Crystal	Space group	Theory	Mean bond length between the Ta site and its 12 nearest neighbours [angstrom]
ordered TaSi0.5Ge0.5	P2/m, #10	r2SCAN	2.875